Calculated properties

- amorphous In-Zn oxide (In:Zn = 1:2), O atom (bonded to 1 In and 3 Zn; 3.18 Å from the defect) (the lower in coupling of 2 such) at an O vacancy holding one H (charge -1; as H on metal; the missing O was bonded to 3 In and 2 Zn; nearest metals In at 1.8 Å, Zn at 2.1 Å, In at 2.3 Å, In at 2.8 Å and Zn at 2.9 Å): HSE06 on r2SCAN geometries (remark: such values missed their lab check; a learned potential made the glass; it may ionize in a larger cell; metals trap two of the electrons, and in HSE06 such forms are almost never as stable as charge +1) ¹⁷O QCC (C_Q) -2.04 MHz
- amorphous InGaZnO_x (In/Ga/Zn molar ratio 1/2/1), O atom (bonded to 1 In and 2 Ga at 1.83 to 2.08 Å), defect-free, quenched sample 6: DFT (r2SCAN) (remark: such values missed their lab check; a learned potential made the glass) ¹⁷O QCC (C_Q) 4.90 MHz, electric-field-gradient (EFG) asymmetry η 0.26
- amorphous InGaZnO_x (In/Ga/Zn molar ratio 1/3/2), O atom (bonded to 2 Ga and 1 Zn; 3.99 Å from the defect) at an O vacancy with one H 3.6 Å away (charge -1; as H on metal; the missing O was bonded to 1 Ga and 3 Zn; the metals nearest to the vacant site are Zn at 1.2 Å, Ga at 1.6 Å, Zn at 2.4 Å, Ga at 3.0 Å and Ga at 3.5 Å): LAK on r2SCAN geometries (remark: such values missed their lab check; a learned potential made the glass; metals trap two of the electrons, and in HSE06 such forms are almost never as stable as charge +1) ¹⁷O QCC (C_Q) 4.00 MHz
- amorphous In-Ga-Zn oxide (In:Ga:Zn = 1:3:6), O atom (bonded to 1 Ga and 3 Zn; 3.99 Å from the defect) at interstitial H (charge -1; as a hydroxyl; nearest metals Zn at 2.4 Å, Ga at 2.4 Å, Zn at 2.5 Å, Zn at 2.6 Å and Ga at 2.6 Å): HSE06 on r2SCAN geometries (remark: such values missed their lab check; a learned potential made the glass; metals trap two of the electrons, and in HSE06 such forms are almost never as stable as charge +1; includes a lasting rearrangement of the glass) ¹⁷O QCC (C_Q) 2.58 MHz
- amorphous InGaZnO_x (In/Ga/Zn molar ratio 2/1/3), O atom (bonded to 1 In, 1 Ga and 2 Zn at 1.88 to 2.23 Å), defect-free, quenched sample 4: HSE06 on r2SCAN geometries (remark: such values missed their lab check; a learned potential made the glass) ¹⁷O QCC (C_Q) 2.93 MHz
- amorphous In-Ga-Zn oxide (In:Ga:Zn = 2:3:1), O atom (of a hydroxyl; neighbours In at 2.09 Å (which has 6 O), Ga at 2.15 Å (5 O), In at 2.29 Å (6 O); H at 0.978 Å; 0.98 Å from the defect) at interstitial H (charge +1; as a hydroxyl; nearest metals Ga at 2.5 Å, In at 2.6 Å, Ga at 2.7 Å, In at 2.9 Å and Ga at 2.9 Å): HSE06 on r2SCAN geometries (remark: such values missed their lab check; a learned potential made the glass) ¹⁷O QCC (C_Q) -6.16 MHz, electric-field-gradient (EFG) asymmetry η 0.33
- amorphous gallium zinc oxide with an atomic Ga:Zn ratio of 2:1, O atom (bonded to 3 Ga at 1.87 to 1.89 Å), defect-free, quenched sample 6: HSE06 on r2SCAN geometries (remark: such values missed their lab check; a learned potential made the glass) ¹⁷O QCC (C_Q) 5.87 MHz
- amorphous InGaZnO_x (In/Ga/Zn molar ratio 2/1/2), O atom (bonded to 1 In, 1 Ga and 1 Zn; 3.14 Å from the defect) at interstitial H (charge -1; as H on metal; nearest metals In at 1.8 Å, In at 2.2 Å, Ga at 2.7 Å, Zn at 2.8 Å and Ga at 2.9 Å): LAK on r2SCAN geometries (remark: such values missed their lab check; a learned potential made the glass; usually not the lowest form at this charge) ¹⁷O QCC (C_Q) 3.84 MHz
- amorphous indium gallium oxide with an atomic In:Ga ratio of 3:1, O atom (bonded to 2 In and 1 Ga; 3.42 Å from the defect) at interstitial H (charge +1; as a hydroxyl; nearest metals In at 2.5 Å, In at 2.7 Å, In at 2.9 Å, In at 3.0 Å and In at 3.1 Å): LAK on r2SCAN geometries (remark: such values missed their lab check; a learned potential made the glass) ¹⁷O QCC (C_Q) 3.94 MHz
- amorphous InGaZnO_x (In/Ga/Zn molar ratio 3/2/1), O atom (bonded to 1 In, 2 Ga and 1 Zn; 3.92 Å from the defect) at interstitial H (charge -1; as a hydroxyl; nearest metals In at 2.6 Å, Zn at 2.6 Å, In at 2.7 Å, Ga at 2.8 Å and Ga at 3.0 Å): HSE06 on r2SCAN geometries (remark: such values missed their lab check; a learned potential made the glass; it may ionize in a larger cell; metals trap two of the electrons, and in HSE06 such forms are almost never as stable as charge +1) ¹⁷O QCC (C_Q) -2.62 MHz
- amorphous indium gallium oxide with an atomic In:Ga ratio of 1:2, O atom (bonded to 2 In and 1 Ga at 1.84 to 2.13 Å) (the higher in coupling of 2 such), defect-free, quenched sample 8: DFT (r2SCAN) (remark: such values missed their lab check; a learned potential made the glass) ¹⁷O QCC (C_Q) 6.09 MHz, electric-field-gradient (EFG) asymmetry η 0.38
- amorphous In-Ga-Zn oxide (In:Ga:Zn = 1:4:1), O atom (bonded to 1 In and 2 Ga at 1.81 to 2.38 Å), defect-free, quenched sample 8: HSE06 on r2SCAN geometries (remark: such values missed their lab check; a learned potential made the glass) ¹⁷O QCC (C_Q) 4.51 MHz
- amorphous InGaZnO_x (In/Ga/Zn molar ratio 5/1/3), O atom (bonded to 3 In; 3.57 Å from the defect) at an O vacancy holding one H (charge -1; as H on metal; the missing O was bonded to 3 In and 1 Zn; nearest metals In at 1.6 Å, In at 2.0 Å, Zn at 2.1 Å, In at 2.7 Å and In at 3.4 Å): LAK on r2SCAN geometries (remark: such values missed their lab check; a learned potential made the glass; it may ionize in a larger cell; metals trap two of the electrons, and in HSE06 such forms are almost never as stable as charge +1) ¹⁷O QCC (C_Q) 4.02 MHz
- amorphous indium gallium oxide with an atomic In:Ga ratio of 1:1, O atom (bonded to 1 In and 2 Ga; 2.72 Å from the defect) at an O vacancy holding two H (charge 0; as two H on metals; the missing O was bonded to 2 In and 1 Ga; nearest metals Ga at 1.7 Å, In at 2.2 Å, In at 2.2 Å, In at 3.6 Å and Ga at 3.7 Å): DFT (r2SCAN) (remark: such values missed their lab check; a learned potential made the glass) ¹⁷O QCC (C_Q) 4.76 MHz, electric-field-gradient (EFG) asymmetry η 0.60
- amorphous Ga-Zn oxide (Ga:Zn = 5:1), O atom (bonded to 3 Ga at 1.83 to 1.99 Å), defect-free, quenched sample 6: HSE06 on r2SCAN geometries (remark: such values missed their lab check; a learned potential made the glass) ¹⁷O QCC (C_Q) 5.92 MHz
- amorphous indium zinc oxide with an atomic In:Zn ratio of 5:1, O atom (bonded to 3 In and 1 Zn; 3.52 Å from the defect) at interstitial H (charge -1; as H on metal; nearest metals Zn at 1.7 Å, In at 1.9 Å, In at 2.3 Å, In at 3.1 Å and In at 3.4 Å): DFT (r2SCAN) (remark: such values missed their lab check; a learned potential made the glass; usually not the lowest form at this charge) ¹⁷O QCC (C_Q) 3.32 MHz, electric-field-gradient (EFG) asymmetry η 0.69